DFT results

Lu3NiGa2Ge3 [P-62m] was studied in BEEF-vdW, where its DOS within ~0.4 eV of EF equals 0.454 states/eV per atom. Within SevenNet-0 (machine-learned potential), MgZrRuRh [#216] is found to have an isotropic aggregate VP of 5.113 km/s, a shear sound speed (polycrystalline) of 2.220 km/s and a Debye temperature (elastic) of 293.4 K.